[optB86b-vdW] yttrium orthoaluminate, (010)-oriented film, ~11 Å thick, indexed on the ordered crystal's axes, outermost O replaced by Se: ionization potential (IP) = 5.4 eV
[vdW-DF2] RbAgS₃, (001)-oriented film, film thickness ~10 Å, plane indexed on the ordered lattice: ionization potential (IP) = 5.0 eV
[DFT-LDA] GaAlNAs [Pmn21], (100) surface, 13.9 Å film: ionization potential (IP) = 5.0 eV
[GGA-PBEsol] alpha-yttrium fluorosulfide(100) slab, thickness t = 14.9 Å: ionization potential (IP) = 5.5 eV
[HISS] CaHgO₂(112̄0) slab [P6₃/mmc], thickness t = 8.9 Å: ionization potential (IP) = 6.1 eV
[HSE06+D3(BJ)] ordered In₀.₅Ga₀.₅S₀.₅Se₀.₅(100) slab [Pmn2₁], thickness t = 5.8 Å: ionization potential (IP) = 5.9 eV
[r2SCAN meta-GGA] InSnSb(112̄0) slab [P6₃mc], thickness t = 6.4 Å: ionization potential (IP) = 4.2 eV
[r2SCAN meta-GGA] orthorhombic potassium cyanide(001) slab [Pmmn], thickness t = 21.1 Å: ionization potential (IP) = 6.7 eV
[HISS] NaAg₂Cl₃(001) slab [I4/mmm], thickness t = 16.4 Å: ionization potential (IP) = 7.0 eV
[r2SCAN meta-GGA] InAlSb2 [P-4m2], (100) surface, 11.2 Å film: ionization potential (IP) = 4.8 eV
[r²SCAN+D3(BJ)] CdBiS₂Cl(010) slab [C2/m], thickness t = 7.9 Å: ionization potential (IP) = 6.4 eV
[MS0] ordered Sc₀.₆In₀.₂Ga₀.₂N(010) slab [Imm2], thickness t = 4.5 Å: ionization potential (IP) = 4.1 eV
[r²SCAN+D4] LaBiO2Se [P21/m], (010) surface, 8.1 Å film: ionization potential (IP) = 4.3 eV
[optB88-vdW] SrZnBiH(112̄0) slab [P3m1], thickness t = 6.7 Å: ionization potential (IP) = 4.4 eV
[GAM] CsCu₂Cl₂I(100) slab [P2₁/m], thickness t = 7.1 Å: ionization potential (IP) = 4.4 eV
[r2SCAN meta-GGA] AgSbS2 [Pnma], (100) surface, 15.4 Å film: ionization potential (IP) = 5.7 eV
[HSE12] ordered HfS₀.₅Se₁.₅, neutral selenium vacancy (V_Se) (site 2 of 3) in a sheet, 36 atoms/cell: ionization potential (IP) = 4.8 eV
[r2SCAN meta-GGA] SrFeO₆I(112̄0) slab [P312], thickness t = 7.8 Å (remark: not the ground state): ionization potential (IP) = 6.4 eV
[r2SCAN meta-GGA] BaZnSi [P63/mmc], (11-20) surface, 4.3 Å film: ionization potential (IP) = 2.7 eV
[GGA-PBEsol] B₄CO₄(110) slab [I4̄], thickness t = 16.1 Å: ionization potential (IP) = 6.9 eV
[HISS] Al₂B₃P₄As(112̄0) slab [R3m], thickness t = 6.9 Å: ionization potential (IP) = 6.2 eV
[r2SCAN meta-GGA] Ge₃SeTe₂(112̄0) slab [P3m1], thickness t = 6.1 Å: ionization potential (IP) = 5.2 eV
[HSE12+SOC] silver aluminate, (100)-oriented film, about 11 Å thick, with gold in place of the outermost silver: ionization potential (IP) = 6.9 eV
[HSE06 hybrid DFT] CsPbTlCl6 [P312], (11-20) surface, 3.6 Å film: ionization potential (IP) = 7.5 eV
[GGA-PBEsol] hafnium molybdate, 2D sheet: ionization potential (IP) = 8.8 eV
[mBEEF] AcZnPO(100) slab [P4/nmm], thickness t = 14.3 Å: ionization potential (IP) = 4.1 eV
[HISS] LaPbSbO₆(112̄0) slab [P312], thickness t = 10.9 Å: ionization potential (IP) = 8.4 eV
[HSE06 hybrid DFT] MgBeZn₂O₄(100) slab [I4̄2m], thickness t = 8.8 Å: ionization potential (IP) = 7.1 eV
[HSE06 hybrid DFT] MnTeMoO6, sheet: ionization potential (IP) = 7.2 eV
[HISS] In₃Ga₃STe₅ [Cm], 2D sheet, 2 monolayers (remark: doubtful): ionization potential (IP) = 5.7 eV
[vdW-DF2] Sr3PbTe4 [P4/mmm], (110) surface, 13.1 Å film: ionization potential (IP) = 4.9 eV
[TASK] HfW2O8 [P-3m1], sheet, 2 layers: ionization potential (IP) = 9.6 eV